DFT results

ZrAg in R-3m
functional: PBEsol
formation energy: 0.1 eV/atom

rhombohedral ZrTa4W3C8 in No. 160
functional: PBEsol
formation energy: -0.4 eV/atom

orthorhombic ordered TlGaSe0.5Te1.5 in No. 42
functional: MACE-MPA-0 (machine-learned potential)
formation energy: -0.4 eV/atom

cubic Cu3Mg3P4 in No. 215
functional: PET-OMAD-S (machine-learned potential)
formation energy: -0.2 eV/atom

InGa3N4 in Pm-3m
functional: SevenNet-0 (machine-learned potential)
formation energy: 0.1 eV/atom

trigonal Hg2AsCl in No. 156
functional: PBE+D3(BJ)
remark: doubtful: it includes the strain energy of another functional's geometry
formation energy: -0.1 eV/atom

hexagonal TiNbAlC in No. 187
functional: PBE
remark: doubtful: it includes the strain energy of another functional's geometry
formation energy: -0.7 eV/atom

tetragonal RuIrGeSi in No. 99
functional: PBEsol
formation energy: -0.4 eV/atom

V2CrCSb in Cmcm
functional: PBE
formation energy: -0.2 eV/atom

tetragonal Y2AsPO8 in No. 119
functional: PBEsol
formation energy: -2.8 eV/atom

trigonal ordered InSe0.75S0.25 in No. 156
functional: PET-OMat-S+D3(BJ) (machine-learned potential)
formation energy: -0.5 eV/atom

beta-SrBr2 in Fm-3m
functional: SevenNet-0 (machine-learned potential)
formation energy: -2.3 eV/atom
measured: SrBr2 (P4/n): formation enthalpy -171 kcal/mol, or -2.472 eV/atom (298 K)

tetragonal Ba3TaHf2O9 in No. 123
functional: LDA
remark: doubtful: it includes the strain energy of another functional's geometry
formation energy: -3.6 eV/atom

ZnSnO2 in P4/nmm
functional: r²SCAN+rVV10
formation energy: -1.3 eV/atom

monoclinic TlGaSeTe in No. 5
functional: MACE-MPA-0 (machine-learned potential)
formation energy: -0.3 eV/atom

monoclinic InSbS3 in No. 12
functional: PBE+D3(BJ)
formation energy: -0.5 eV/atom